DFT results

[r2SCAN + Landauer transport] Mn-decorated (10-11)[1-210] symmetric tilt grain boundary in hcp Ru, on Ru sites, solute coverage 2.53 atoms/nm² (remark: this method missed its lab check on pure metals' clean boundaries; the functionals differ widely on the added resistance; what a magnetic solute adds depends strongly on the functional; the functionals differ on the solute's moment; may not be converged): solute-induced increase in specific grain boundary resistance = 0.154 fΩ m², area-normalized resistance = 0.438 fΩ m², mean electron reflectance = 41.6 %, Landauer conductance per unit area = 0.9497 ×10¹⁵ S/m²
[PBEsol + Landauer transport] interstitial C solute at the Σ33 (-2 -13 5)/(-3 -3 2) asymmetric grain boundary of bcc Mo, θ = 33.6°, position 2 in the MLIP stability order of 76 sites (most stable = 1), coverage of 0.72 solute atoms per nm² (remark: the same calculation in r2SCAN missed its lab check on pure metals' clean boundaries): solute-induced increase in specific grain boundary resistance = 0.028 fΩ m², area-normalized resistance = 0.841 fΩ m², electron reflection coefficient R (mean), (-2 -13 5) side incidence = 51.8 %, electron reflection coefficient R (mean), (-3 -3 2) side incidence = 50.9 %, Landauer conductance per unit area = 0.6104 ×10¹⁵ S/m²
[PBEsol + Landauer transport] Sc impurity at the fcc Cu Σ9 (221)[1-10] symmetric tilt GB, on Cu sites, solute coverage 2.61 atoms/nm² (remark: the same calculation in r2SCAN missed its lab check on pure metals' clean boundaries; the solute changed the boundary's structure; may not be converged): solute-induced increase in specific grain boundary resistance = 0.124 fΩ m², area-normalized resistance = 0.370 fΩ m², mean electron reflectance = 29.7 %, Landauer conductance per unit area = 0.8018 ×10¹⁵ S/m²
[PBEsol + Landauer transport] RuAl bicrystal (CsCl structure type) with Al atoms replaced by Cu at its Σ9 (221)[1-10] symmetric tilt boundary, with 1.25 solute atoms per square nanometre (remark: the same calculation in r2SCAN missed its lab check on pure metals' clean boundaries; may not be converged): solute-induced increase in specific grain boundary resistance = 0.086 fΩ m², area-normalized resistance = 0.905 fΩ m², mean electron reflectance = 55.5 %, Landauer conductance per unit area = 0.6133 ×10¹⁵ S/m²
[LAK + Landauer transport] Al substituting for Co at the Σ3 (112)[1-10] symmetric tilt grain boundary in fluorite CoSi2, with 0.96 solute atoms per square nanometre (remark: the same calculation in r2SCAN missed its lab check on pure metals' clean boundaries; may not be converged): solute-induced increase in specific grain boundary resistance = -0.24 fΩ m², area-normalized resistance = 1.56 fΩ m², mean electron reflectance = 55.7 %, Landauer conductance per unit area = 0.3567 ×10¹⁵ S/m²
[r2SCAN + Landauer transport] Σ5 (310)[001] symmetric tilt GB in CsCl-type NiAl with Cl on Al sites, with 3.86 solute atoms per square nanometre (remark: this method missed its lab check on pure metals' clean boundaries; the solute changed the boundary's structure; may not be converged): solute-induced increase in specific grain boundary resistance = 0.971 fΩ m², area-normalized resistance = 1.55 fΩ m², mean electron reflectance = 60.7 %, Landauer conductance per unit area = 0.3927 ×10¹⁵ S/m²
[PBEsol + Landauer transport] Sn substituting for Al at the (101)[010] symmetric tilt grain boundary in θ-CuAl2, 1.08 solute atoms per nm² (remark: the same calculation in r2SCAN missed its lab check on pure metals' clean boundaries; a lower structure of the clean boundary exists; may not be converged): solute-induced increase in specific grain boundary resistance = 0.021 fΩ m², area-normalized resistance = 0.658 fΩ m², mean electron reflectance = 40.0 %, Landauer conductance per unit area = 0.6072 ×10¹⁵ S/m²
[LAK + Landauer transport] boron at the Σ5 [001](210) symmetrical tilt grain boundary in fcc iridium, interstitial segregant, 6.05 atoms/nm² of boundary (remark: the same calculation in r2SCAN missed its lab check on pure metals' clean boundaries; the solute changed the boundary's structure; may not be converged): solute-induced increase in specific grain boundary resistance = 0.529 fΩ m², area-normalized resistance = 1.01 fΩ m², mean electron reflectance = 67.2 %, Landauer conductance per unit area = 0.6631 ×10¹⁵ S/m²
[r2SCAN + Landauer transport] Al substituting for Ni at the (011) twin boundary in MnP-type NiSi, 3.01 solute atoms per nm² (remark: this method missed its lab check on pure metals' clean boundaries; may not be converged): solute-induced increase in specific grain boundary resistance = 0.070 fΩ m², area-normalized resistance = 1.91 fΩ m², mean electron reflectance = 51.8 %, Landauer conductance per unit area = 0.2716 ×10¹⁵ S/m²
[r2SCAN + Landauer transport] copper at the Σ5 [001](310) symmetrical tilt grain boundary in fcc rhodium, on Rh sites, solute coverage 1.09 atoms/nm² (remark: this method missed its lab check on pure metals' clean boundaries; may not be converged): solute-induced increase in specific grain boundary resistance = 0.012 fΩ m², area-normalized resistance = 0.537 fΩ m², mean electron reflectance = 55.9 %, Landauer conductance per unit area = 1.042 ×10¹⁵ S/m²
[PBEsol + Landauer transport] Mn substituting for Sc at the Σ5 (310)[001] symmetric tilt grain boundary in L12 Al3Sc, 1.89 solute atoms per nm² (remark: the same calculation in r2SCAN missed its lab check on pure metals' clean boundaries; what a magnetic solute adds depends strongly on the functional; may not be converged): solute-induced increase in specific grain boundary resistance = 0.31 fΩ m², area-normalized resistance = 2.07 fΩ m², mean electron reflectance = 54.6 %, Landauer conductance per unit area = 0.2639 ×10¹⁵ S/m²
[PBEsol + Landauer transport] P-on-Mo substitutional defect at a C11b MoSi2 (112)/[1-10] symmetric tilt boundary, with 4.89 solute atoms per square nanometre (remark: the same calculation in r2SCAN missed its lab check on pure metals' clean boundaries; may not be converged; sensitive to the cell, as the crystal has few channels): solute-induced increase in specific grain boundary resistance = 7.6 fΩ m², area-normalized resistance = 21.3 fΩ m², mean electron reflectance = 75.5 %, Landauer conductance per unit area = 0.03538 ×10¹⁵ S/m²
[PBEsol with spin–orbit coupling + Landauer transport] Co at the Σ3 (111)[1-10] symmetric tilt grain boundary in bcc W, interstitial, 2.87 solute atoms per nm² (remark: the same calculation in r2SCAN missed its lab check on pure metals' clean boundaries; may not be converged): solute-induced increase in specific grain boundary resistance = -0.27 fΩ m², area-normalized resistance = 1.17 fΩ m², mean electron reflectance = 48.2 %, Landauer conductance per unit area = 0.4107 ×10¹⁵ S/m²